First-principles data

Compound & Space group & Case & Functional & Result \\
\hline
RuPtCuAl6 & P4mm & - & DFT-HSE06 & calculated band gap E$_{g}$ 0.00 eV \\
Rb2GeBr2I2 & I4/mmm & +1% biaxial strain in the (001) plane & LAK & conduction-band effective mass 0.23 m_0 \\